CCSD(T)//ωB97X-D3(BJ) predicts that the gas-phase dissociative ionization e⁻ + PH2(SMe) → PH2 + SMe⁺ (rearranged) + 2 e⁻ (remark: not checked against measurements) has a thermochemical threshold energy at 0 K of 10.56 eV.
PBE0-D3(BJ)//ωB97X-D3(BJ) predicts that the gas-phase ion-pair formation e⁻ + P(OH)(OiPr)2 → P(OiPr)2⁺ + OH⁻ + e⁻ (remark: not checked against measurements) has a thermochemical threshold energy at 0 K of 8.83 eV.
ωB97M-V//ωB97X-D3(BJ) predicts that the gas-phase dissociative electron attachment e⁻ + Hf(NMe2)3(O2CH) → Hf(NMe2)3⁻ + O2CH (remark: not checked against measurements) has a thermochemical threshold energy at 0 K of 5.94 eV.
ωB97M-V//ωB97X-D3(BJ) predicts that the gas-phase dissociative ionization e⁻ + Co(CO)2(NO)(NCMe) → Co(CO)2(NCMe)⁺ (rearranged) + NO + 2 e⁻ (NCMe: acetonitrile) (remark: not checked against measurements; spin-contaminated) has a thermochemical threshold energy at 0 K of 7.13 eV.
B2GP-PLYP-D3(BJ)//ωB97X-D3(BJ) predicts that the gas-phase ion-pair formation e⁻ + Hf(NMe2)(OH)2 → Hf(OH)2⁻ + NMe2⁺ (rearranged) + e⁻ (remark: not checked against measurements) has a thermochemical threshold energy at 0 K of 9.42 eV.
B2GP-PLYP-D3(BJ)//ωB97X-D3(BJ) predicts that the gas-phase dissociative electron attachment e⁻ + Mg(EtCp)(NH2) → Mg(NH2)⁻ + EtCp (remark: not checked against measurements) has a thermochemical threshold energy at 0 K of 2.55 eV.
PBE0-D3(BJ)//ωB97X-D3(BJ) predicts that the gas-phase ion-pair formation e⁻ + Ge(MeCp)2 → Ge(MeCp)⁺ + MeCp⁻ + e⁻ (remark: not checked against measurements) has a thermochemical threshold energy at 0 K of 6.04 eV.
r²SCAN-D4//ωB97X-D3(BJ) gives the gas-phase dissociative ionization e⁻ + Cr(CO)4(NH3) → Cr(CO)4⁺ + NH3 + 2 e⁻ (remark: not checked against measurements; a ground state's spin is unsure) a thermochemical threshold energy at 0 K of 9.12 eV.
r²SCAN-D4//ωB97X-D3(BJ) predicts that the gas-phase dissociative electron attachment e⁻ + SbH2(NEt2) → SbH2 + NEt2⁻ (remark: not checked against measurements) has a thermochemical threshold energy at 0 K of 1.13 eV.
CCSD(T)//ωB97X-D3(BJ) gives the gas-phase ion-pair formation e⁻ + Co(MeCp)H → Co(MeCp)⁺ + H⁻ + e⁻ (remark: not checked against measurements) a thermochemical threshold energy at 0 K of 8.91 eV.
ωB97M-V//ωB97X-D3(BJ) gives the gas-phase dissociative electron attachment e⁻ + Cu(acac)(NMe3) → Cu(NMe3)⁻ (as loosely held pieces) + acac (acac: acetylacetonato) (remark: not checked against measurements) a thermochemical threshold energy at 0 K of 3.43 eV.
B2GP-PLYP-D3(BJ)//ωB97X-D3(BJ) gives the gas-phase dissociative electron attachment e⁻ + AsCl2(hmds) → AsCl(hmds) + Cl⁻ (hmds: bis(trimethylsilyl)amido) (remark: not checked against measurements) a thermochemical threshold energy at 0 K of -0.32 eV.